Calculated properties

r²SCAN+U gives RaMn(AsO4)2 (C2/m) a number of electrons in occupied 2p states per O atom of 5.0 and a normalized first moment of the occupied O 2p projected density of states about the VBM of -2.42 eV.